Computed values

Al3In2Au8 in Cmmm, No. 65 by r²SCAN → Au 5d orbital occupancy per atom 9.6, centre of gravity of the occupied Au 5d states with respect to the Fermi energy -5.14 eV, In 5s orbital occupancy per atom 1.4, centre of gravity of the occupied In 5s states with respect to the Fermi energy -5.80 eV, In 5p orbital occupancy per atom 2.3, centre of gravity of the occupied In 5p states with respect to the Fermi energy -3.42 eV
Np2AgLi3S6 in C2/m, No. 12 by r²SCAN → mean atoms-in-molecules (AIM) charge on Li 0.91 e, mean atoms-in-molecules (AIM) charge on Ag 0.46 e, mean atoms-in-molecules (AIM) charge on Np 2.02 e, mean atoms-in-molecules (AIM) charge on S -1.20 e
NiTi2Zr in Cmcm, No. 63 by r²SCAN → C11 151 GPa, C12 112 GPa, C13 106 GPa, C22 236 GPa, C23 77.3 GPa, C33 169 GPa
Nb5Ti in Cmmm, No. 65 by r²SCAN → maximum ρλ over the transport axes 7.19 ×10⁻¹⁶ Ω m²
Ce3SbSe2 in P-3m1 by r2SCAN+rVV10 → E_f -1.87 eV atom⁻¹
Pd2Zr4N in Fd-3m, No. 227 by r²SCAN → wavelength of the reflectance dip 510 nm, reflectivity at the dip 38 %
Zn4Au2Cu3 in C2/m, No. 12 by r²SCAN → Cu 3d orbital occupancy per atom 9.8, centre of gravity of the occupied Cu 3d states with respect to the Fermi energy -3.11 eV, Au 5d orbital occupancy per atom 9.8, centre of gravity of the occupied Au 5d states with respect to the Fermi energy -5.46 eV, Zn 3d orbital occupancy per atom 10, centre of gravity of the occupied Zn 3d states with respect to the Fermi energy -7.87 eV
Ir2MgSc8 in C2/m, No. 12 by r²SCAN → unscreened plasma frequency 1.49 eV, Fermi-surface rms average of vF 1.51 ×10⁵ m/s, bulk resistivity × electron mean free path 36.8 ×10⁻¹⁶ Ω m², minimum plasma frequency 1.16 eV, highest plasma frequency ωp in any direction 1.72 eV, ρλ product along the best axis 27.9 ×10⁻¹⁶ Ω m²
Ir2Sc2O7 in Fd-3m, No. 227 by r²SCAN → calculated insulating-spin bandgap 2.40 eV
Ga3YBaO7 in Cmm2, No. 35 by r²SCAN → K0 103 GPa
Sn4GaZn3Sr2 in P-4m2, No. 115 by r²SCAN → average interband dielectric loss factor ε″ over the 800–2500 nm band 17
scandium(III) selenide in R-3, No. 148 by r²SCAN → rigidity modulus 34.1 GPa, tensile modulus 84.6 GPa, Poisson coefficient 0.24, D_calc 4.40 g cm⁻³, bulk modulus (K) 54.3 GPa, universal anisotropy 0.02 [lab value: Sc2Se3 (Sc2S3 type, orthorhombic, Fddd): density = 4.55 g/cm³ (298 K)]
V2Eu2SrO8 in R-3m, No. 166 by r²SCAN → modulus of the europium nuclear quadrupole coupling e²Qq/h 542 MHz, highest pure quadrupole resonance frequency of europium 163 MHz, EFG Vzz (V) -0.89 ×10²¹ V/m², EFG asymmetry parameter η at the V site 0.00, modulus of the vanadium nuclear quadrupole coupling e²Qq/h 1.12 MHz, highest pure quadrupole resonance frequency of vanadium 0.240 MHz
GeSi in C2/m by r2SCAN shifted to the HSE06 gap → long-wavelength refractive index 3.54, high-frequency dielectric constant 12.6, index of refraction n for 589 nm light 4.34, optical anisotropy Δn in the long-wavelength limit 0.120, birefringence Δn at 589 nm 0.563, direct optical absorption onset E_onset at 1 μm⁻¹ 1.88 eV
Be12Pd in I4/mmm, No. 139 by r²SCAN → unscreened plasma frequency 3.97 eV, Fermi-surface rms average of vF 6.21 ×10⁵ m/s, bulk resistivity × electron mean free path 20.9 ×10⁻¹⁶ Ω m², minimum plasma frequency 3.59 eV, highest plasma frequency ωp in any direction 4.63 eV, ρλ product along the best axis 15.7 ×10⁻¹⁶ Ω m²
Zn4Ga4Sn in C2/m by r²SCAN → D(EF) 0.31 per eV per atom
Cd2Rb3SbO6 in C2/m, No. 12 by r²SCAN → ΔE_hull 6 meV per atom, cohesive energy Ec 3.54 eV atom⁻¹, D_calc 6.15 g cm⁻³, energy of formation including the spin-orbit interaction -1.539 eV atom⁻¹
Sc2FeIr5B2 in P4/mbm by r²SCAN → log-log slope of magnetic moment versus volume 0.39, bulk modulus (K) 250 GPa
SnYTe in P4/nmm, No. 129 by r2SCAN+rVV10 (remark: metallic, and in good metals electrons carry most of the heat) → B/G 1.69, P-wave velocity VP 4.07 km/s, shear sound velocity 2.34 km/s, Debye sound velocity vD 2.60 km/s, Debye temperature (ΘD) 255 K, lower limit of lattice thermal conductivity 0.53 W/mK
SnInCdCl5 in C2/c, No. 15 by r2SCAN+rVV10 → E_f -1.16 eV atom⁻¹
Sc4GaC2S in P-6m2 by r²SCAN → total magnetic moment per atom 0.00 μB/atom
AuCaSi in P63/mmc, No. 194 by r²SCAN → 450 nm reflectance 57 %, 550 nm reflectance 48 %, 633 nm reflectance 56 %, 650 nm reflectance 58 %
GaNi7Sb2As2 in I4/mmm, No. 139 by r²SCAN → rigidity modulus 56.4 GPa, tensile modulus 147 GPa, Poisson coefficient 0.31, D_calc 7.98 g cm⁻³, bulk modulus (K) 128 GPa, universal anisotropy 0.36
Rb2MgNp3O12 in R-3m by r²SCAN → volume 17.3 Å³ per atom
SnPbSr2Se4 in P2/m, No. 10 by r2SCAN+SOC → SOC-induced valence-band spin splitting 0.00 meV, k-linear spin-splitting coefficient of the valence band 0.00 eV Å, energy separation of the spin-split conduction bands 0.00 meV, linear spin-splitting coefficient of the conduction band 0.00 eV Å
Mn2ScInO6 in R3 by r2SCAN+U → first-order pressure coefficient of the electronic gap -19.2 meV/GPa, calculated hydrostatic deformation potential of the gap (dE_g/dlnV) 3.28 eV, calculated direct-gap volume deformation potential aV 3.15 eV, log-log slope of magnetic moment versus volume 0.19, bulk modulus (K) 171 GPa
MgPtGa5 in P4/mmm by r²SCAN → unscreened plasma frequency 6.62 eV, Fermi-surface rms average of vF 9.77 ×10⁵ m/s, bulk resistivity × electron mean free path 11.6 ×10⁻¹⁶ Ω m², minimum plasma frequency 6.58 eV, highest plasma frequency ωp in any direction 6.65 eV, ρλ product along the best axis 11.0 ×10⁻¹⁶ Ω m²
Al5Co4Cr in P4/mmm, No. 123 by r²SCAN → E_f -0.45 eV atom⁻¹
CoHfSi in P4/nmm, No. 129 by r²SCAN → D(EF) 0.71 per eV per atom
B20 rhodium silicide by r²SCAN → E_f -0.81 eV atom⁻¹ [lab value: formation enthalpy = -122.17 kJ/mol]
IrSrN in P42/mmc, No. 131 by r²SCAN → rigidity modulus 57.5 GPa, tensile modulus 149 GPa, Poisson coefficient 0.29, D_calc 8.76 g cm⁻³, bulk modulus (K) 105 GPa, universal anisotropy 3.4
Y6Ge2SbS3 in C2/m by r²SCAN → shortest Y–S bond length 2.82 Å, shortest Y–Ge bond length 2.85 Å, shortest Y–Sb bond length 2.98 Å